Calculated properties

BEEF-vdW gives SrN (strontium mononitride) (#12) (remark: doubtful: it includes the strain energy of another functional's geometry) a formation energy of -0.56 eV per atom.

AM05 gives Y3IrNi2Al3 (#189) a formation energy of -0.65 eV per atom.

r²SCAN+D3(BJ) predicts that AgCuIn2Se4 (#121) has a formation energy of -0.52 eV per atom.

r²SCAN+rVV10 gives YNi2Zn (#51) a formation energy of -0.41 eV per atom.

r²SCAN gives Ru6CuIr2Co6 (Cm) (remark: not the ground state; doubtful: it includes the strain energy of another functional's geometry) a formation energy of 0.21 eV per atom.

PET-OMat-S (machine-learned potential) predicts that ordered W0.1Mo0.9 (#123) has a formation energy of 0.00 eV per atom.

HSE06 predicts that W4Pt5Cu (#123) (remark: doubtful: it includes the strain energy of another functional's geometry) has a formation energy of -0.23 eV per atom.

AM05 gives Sc3RuPd2 (#123) (remark: doubtful: it includes the strain energy of another functional's geometry) a formation energy of -0.81 eV per atom.

BEEF-vdW predicts that Pt2CuIn4 (#166) (remark: doubtful: it includes the strain energy of another functional's geometry) has a formation energy of -0.26 eV per atom.

WC gives SrIn2P2 (#166) (remark: doubtful: it includes the strain energy of another functional's geometry) a formation energy of -0.64 eV per atom.

MS0 gives ZrS2I2 (#2) (remark: doubtful: it includes the strain energy of another functional's geometry) a formation energy of -1.11 eV per atom.

HSE06 gives FeGe2 (iron digermanide) (#140) (remark: doubtful: it includes the strain energy of another functional's geometry) a formation energy of 0.12 eV per atom.

GGA-PBEsol gives Cd3Zn3S2Se4 (#6) a formation energy of -0.62 eV per atom.

r²SCAN gives Be2Ge2PAs3 (#5) a formation energy of -0.27 eV per atom.

GGA-PBEsol predicts that Pt2Pd2Ni5 (#12) has a formation energy of -0.02 eV per atom.

r²SCAN predicts that Hf3Al2 (P42/mnm) has a formation energy of -0.38 eV per atom.